Calculated properties

Compound  Space group  Functional  Remark  Result
Ca11Al14O32  C2, no. 5  r²SCAN  no self-trapped carrier was found  electron self-trapping energy 0.00 eV
Ruddlesden–Popper Sr3Ti2O7  I4/mmm  r²SCAN  no self-trapped carrier was found  electron self-trapping energy 0.00 eV
ThOTe  P4/nmm, no. 129  r2SCAN+rVV10  no self-trapped carrier was found  electron self-trapping energy 0.00 eV; self-trapping energy of an electron on a metal or metalloid 0.00 eV
Ba3Sc2O6  I4/mmm, no. 139  r²SCAN  no self-trapped carrier was found  electron self-trapping energy 0.00 eV
Y2Ti3O9  Pnma, no. 62  r²SCAN  -  electron self-trapping energy 0.07 eV; depth of the self-trapped electron's level 0.50 eV
two-layer pseudowollastonite (CaSiO3)  C2/c, no. 15  r²SCAN  no self-trapped carrier was found  electron self-trapping energy 0.00 eV
Bi4O4Se3  Amm2, no. 38  r²SCAN  no self-trapped carrier was found  electron self-trapping energy 0.00 eV; self-trapping energy of an electron on a metal or metalloid 0.00 eV
cubic CaTiO3  -  r²SCAN  no self-trapped carrier was found  electron self-trapping energy 0.00 eV
Bi2Sn2O7  Cc  r²SCAN  no self-trapped carrier was found  electron self-trapping energy 0.00 eV
Bi6O8S  R-3  r²SCAN  no self-trapped carrier was found  electron self-trapping energy 0.00 eV; self-trapping energy of an electron on a metal or metalloid 0.00 eV
ilmenite-type CaSnO3  -  r²SCAN  no self-trapped carrier was found  electron self-trapping energy 0.00 eV
orthorhombic In2Mo3O12  -  r²SCAN  -  electron self-trapping energy 0.76 eV; depth of the self-trapped electron's level 1.82 eV
Bi3SbTe6  R3m, no. 160  r2SCAN+rVV10  no self-trapped carrier was found  electron self-trapping energy 0.00 eV; self-trapping energy of an electron on a metal or metalloid 0.00 eV
Lu2W3O12  Pbcn, no. 60  r²SCAN  -  electron self-trapping energy 0.80 eV; depth of the self-trapped electron's level 2.22 eV; depth of the level of an electron self-trapped on W 2.22 eV
Al2SeO6  P42/mnm, no. 136  r²SCAN  -  electron self-trapping energy 0.66 eV; depth of the self-trapped electron's level 1.89 eV
forsterite (Mg2SiO4)  Pnma  r²SCAN  no self-trapped carrier was found  electron self-trapping energy 0.00 eV; self-trapping energy of an electron on a metal or metalloid 0.00 eV
rhombohedral perovskite BiAlO3  -  r²SCAN  no self-trapped carrier was found  electron self-trapping energy 0.00 eV
Ti3SnO8  Cmmm, no. 65  r²SCAN  -  electron self-trapping energy 0.16 eV; depth of the self-trapped electron's level 0.83 eV; self-trapping energy of an electron on a metal or metalloid 0.16 eV
O3-NaScO2  R-3m  r²SCAN  -  electron self-trapping energy 0.25 eV; depth of the self-trapped electron's level 1.11 eV
SrSmAlO4  I4mm  r²SCAN  no self-trapped carrier was found  electron self-trapping energy 0.00 eV
PbO  P4/nmm, no. 129  r2SCAN+rVV10  no self-trapped carrier was found  electron self-trapping energy 0.00 eV; self-trapping energy of an electron on a metal or metalloid 0.00 eV
Sr2Al6O11  Pnnm, no. 58  r²SCAN  no self-trapped carrier was found  electron self-trapping energy 0.00 eV
rutile TiO2  P42/mnm  r²SCAN  -  electron self-trapping energy 0.10 eV; depth of the self-trapped electron's level 0.72 eV; depth of the level of an electron self-trapped on Ti 0.72 eV
gamma-eucryptite (LiAlSiO4)  Pc  r²SCAN  no self-trapped carrier was found  electron self-trapping energy 0.00 eV